Simulation summary

According to GW (G0W0@r2SCAN), monoclinic Cu2 Li1 S2 Se2 Ta1 in P2 has a calculated E_gap of 2.76 eV. According to OFR2, tetragonal Ga2 Ni2 Sr1 (1 0 0) in P4/nmm (6.3 Å thick film) has a calculated E_gap of 0.00 eV. According to HSE06 hybrid DFT, the (100) surface of Cs4TeHI in I4mm (8.5 Å film) has a calculated E_gap of 1.20 eV. At the DFT (PBEsol) level, orthorhombic Se1 Te1 (0 0 1) in P212121 (11.0 Å thick film) shows a calculated E_gap of 0.00 eV. As measured, bulk Se0.5Te0.5 (alloy, P3121) has an optical gap of 0.75 eV (approximate, nominal composition, optical absorption). At the LAK level, orthorhombic In1 Lu1 O3 in Cmcm shows a calculated E_gap of 3.47 eV. At the r2SCAN meta-GGA level, the (11-20) surface of Sc2InS in R3m (3.5 Å film) shows a calculated E_gap of 0.00 eV. According to PBEsol+DMFT, tetragonal Ge3 Ni2 Ta1 in P4/mmm has a calculated E_gap of 0.00 eV. At the HSE12s+SOC level, cubic Nb1 Si1 (0 0 1) in P213 (7.5 Å thick film) shows a calculated E_gap of 0.00 eV.